DFT results

Task: estimate the rVV10 result for C12H36Br2P4Tc in I-42m.
Answer: density of states within about 0.4 eV of the Fermi level 0.056 states/eV per atom, spin polarisation near the Fermi level -83.76 % and largest spin moment on one atom 0.699 μB

Task: estimate the OFR2 result for Ti2TaMoGe2 in Pmc2_1 (on the lattice of Hf2TaMoGe2).
Answer: density of states within about 0.4 eV of the Fermi level 0.439 states/eV per atom